formula & symmetry & functional & remark & E_form [eV per atom] \\
\hline
ordered PtGe0.5Si0.5 & P2_1/m, No. 11 & PBE & doubtful: it includes the strain energy of another functional's geometry & -0.56 \\